Simulation summary

r²SCAN ΔSCF on r²SCAN+rVV10 geometries run on clean β-Si₃N₄(101̄0) surface, surface Si atom (bonded to 3 N, and to Cl of the adsorbate; 0.4 Å above the adsorbate-free surface's top heavy atom; Si-N 1.70 to 1.73 Å, Si-adsorbate Cl 2.04 Å) beside reacted SiCl4 (split into Cl2Si (on N) and 2 × Cl (on Si)), adsorbate coverage of 0.76 per nm² (remark: its lab check passed, but had no case like this; other products may be lower) finished: core-level Si 2p3/2 binding energy (from the vacuum level of the adsorbate-free surface, calibrated to one measured line) = 107.93 eV, core-level Si 2p3/2 binding-energy shift (relative to the substrate's own line) = 0.54 eV, initial-state part of the Si 2p3/2 shift (relative to the substrate's own line) = 0.42 eV, final-state (screening) part of the Si 2p3/2 shift (relative to the substrate's own line) = 0.12 eV